DFT results

As₂HfTi₃ (space group No. 107) by r2SCAN → average Bader volume per Hf atom 15.7 Å3, average Bader volume per Ti atom 12.3 Å3, average Bader volume per As atom 23.6 Å3
CaSr₂Zn₂ (space group No. 127) by r2SCAN → average Bader volume per Sr atom 24.5 Å3, average Bader volume per Ca atom 30.8 Å3, average Bader volume per Zn atom 43.4 Å3
BiIn₃ (space group No. 123) by r²SCAN+rVV10 → average Bader volume per In atom 26.2 Å3, average Bader volume per Bi atom 32.2 Å3
F₆FrGaNi (space group No. 74) by r²SCAN+U → average Bader volume per Fr atom 39.5 Å3, average Bader volume per Ni atom 8.7 Å3, average Bader volume per Ga atom 6.4 Å3, average Bader volume per F atom 13.7 Å3
As₂Co₇O₁₂ (space group No. 74) by r²SCAN+U → average Bader volume per Co atom 9.7 Å3, average Bader volume per As atom 6.8 Å3, average Bader volume per O atom 11.9 Å3
Br₂F₁₀Ge (space group No. 14) by r²SCAN+rVV10 → average Bader volume per Ge atom 5.5 Å3, average Bader volume per Br atom 18.3 Å3, average Bader volume per F atom 14.2 Å3
Cl₅Li₂Pd (space group No. 63) by r²SCAN+rVV10 → average Bader volume per Li atom 3.8 Å3, average Bader volume per Pd atom 13.7 Å3, average Bader volume per Cl atom 29.5 Å3
Ga₄NiPdSr₂ (space group No. 38) by r2SCAN → average Bader volume per Sr atom 19.9 Å3, average Bader volume per Ni atom 17.1 Å3, average Bader volume per Pd atom 22.9 Å3, average Bader volume per Ga atom 22.0 Å3
Y2Rh3Ir2B4 (space group Fmmm) by r2SCAN → average Bader volume per Y atom 14.4 Å3, average Bader volume per Rh atom 16.7 Å3, average Bader volume per Ir atom 18.9 Å3, average Bader volume per B atom 8.3 Å3
Ti2Mn3Fe (space group P63/mmc) by r2SCAN → average Bader volume per Ti atom 10.7 Å3, average Bader volume per Mn atom 14.2 Å3, average Bader volume per Fe atom 15.0 Å3
Br₆CrIn₂Tl (space group No. 14) by r²SCAN+U+rVV10 → average Bader volume per Tl atom 31.9 Å3, average Bader volume per In atom 29.3 Å3, average Bader volume per Cr atom 10.3 Å3, average Bader volume per Br atom 34.4 Å3
Ba₃Ga₄Sn₄ (space group No. 71) by r2SCAN → average Bader volume per Ba atom 30.0 Å3, average Bader volume per Ga atom 25.6 Å3, average Bader volume per Sn atom 33.8 Å3
nickel disilicide (space group No. 225) by r2SCAN → average Bader volume per Ni atom 13.2 Å3, average Bader volume per Si atom 12.9 Å3
Ca₄CrFe₃O₁₀ (space group No. 14) by r²SCAN+U → average Bader volume per Ca atom 11.6 Å3, average Bader volume per Fe atom 9.1 Å3, average Bader volume per Cr atom 7.5 Å3, average Bader volume per O atom 14.0 Å3
Mn₄VW (space group No. 216) by r2SCAN → average Bader volume per V atom 10.6 Å3, average Bader volume per W atom 17.9 Å3, average Bader volume per Mn atom 11.9 Å3
CoO₄Sb₂ (space group No. 84) by r²SCAN+U → average Bader volume per Co atom 9.0 Å3, average Bader volume per Sb atom 22.6 Å3, average Bader volume per O atom 13.7 Å3
Rb3KNp2Se6 (space group C2/m) by r²SCAN+rVV10 → average Bader volume per Rb atom 29.4 Å3, average Bader volume per K atom 20.8 Å3, average Bader volume per Np atom 21.1 Å3, average Bader volume per Se atom 39.8 Å3
C₁₁H₁₁N₃O₇ (space group No. 2) by r²SCAN+rVV10 → average Bader volume per C atom 7.8 Å3, average Bader volume per H atom 4.0 Å3, average Bader volume per O atom 17.1 Å3, average Bader volume per N atom 15.2 Å3
β-nickel pyrophosphate by r²SCAN+U → average Bader volume per Ni atom 9.5 Å3, average Bader volume per P atom 2.6 Å3, average Bader volume per O atom 13.1 Å3
CoPtSn₄ (space group No. 166) by r2SCAN → average Bader volume per Co atom 15.1 Å3, average Bader volume per Pt atom 24.4 Å3, average Bader volume per Sn atom 21.5 Å3
Bi₂PTeY₄ (space group No. 10) by r²SCAN+rVV10 → average Bader volume per Y atom 16.7 Å3, average Bader volume per Bi atom 42.7 Å3, average Bader volume per P atom 34.5 Å3, average Bader volume per Te atom 39.8 Å3
alpha-Bi₂Rh by r2SCAN → average Bader volume per Rh atom 20.0 Å3, average Bader volume per Bi atom 27.2 Å3
C₁₆H₃₀Si₂ (space group No. 2) by r²SCAN+rVV10 → average Bader volume per Si atom 4.6 Å3, average Bader volume per C atom 12.4 Å3, average Bader volume per H atom 7.2 Å3
silicon (space group No. 12) by r2SCAN → average Bader volume per Si atom 21.0 Å3
C₁₃H₁₇NO₃ (space group No. 2) by r²SCAN+rVV10 → average Bader volume per C atom 9.6 Å3, average Bader volume per H atom 6.0 Å3, average Bader volume per O atom 16.1 Å3, average Bader volume per N atom 10.4 Å3
SrB2Se6 (space group Cmce) by r²SCAN+rVV10 → average Bader volume per Sr atom 20.9 Å3, average Bader volume per B atom 6.4 Å3, average Bader volume per Se atom 31.0 Å3
Au₃Ba₂Ge₄Mg (space group No. 115) by r2SCAN → average Bader volume per Ba atom 25.6 Å3, average Bader volume per Mg atom 7.2 Å3, average Bader volume per Au atom 26.5 Å3, average Bader volume per Ge atom 23.2 Å3
C₁₆H₁₁AgN₄O₃ (space group No. 2) by r²SCAN+rVV10 → average Bader volume per Ag atom 20.9 Å3, average Bader volume per C atom 10.8 Å3, average Bader volume per O atom 16.1 Å3, average Bader volume per N atom 13.3 Å3, average Bader volume per H atom 6.1 Å3
TiNi2Pt9 (space group P4/mmm) by r2SCAN → average Bader volume per Ti atom 8.6 Å3, average Bader volume per Ni atom 10.1 Å3, average Bader volume per Pt atom 16.2 Å3
NiRhPtGe (space group Fmmm) by r2SCAN → average Bader volume per Ni atom 10.3 Å3, average Bader volume per Rh atom 14.6 Å3, average Bader volume per Pt atom 17.2 Å3, average Bader volume per Ge atom 11.6 Å3
Fe₂Mo Laves phase (space group No. 194) by r2SCAN → average Bader volume per Mo atom 15.7 Å3, average Bader volume per Fe atom 11.7 Å3
Br₃CdFTl₂ (space group No. 71) by r²SCAN+rVV10 → average Bader volume per Tl atom 31.9 Å3, average Bader volume per Cd atom 15.3 Å3, average Bader volume per Br atom 35.3 Å3, average Bader volume per F atom 16.0 Å3